Calculations on CsH [Pm-3m] with derived from G₀W₀@HSE06 yield a G₀W₀ quasiparticle gap opening relative to HSE06 of 1.49 eV.

With r2SCAN+U+rVV10, we obtain for CrCsCl3 [I4/mcm] a density of 3.73 g/cm3 and a signed distance to the hull of all other phases (positive above) of 6 meV per atom.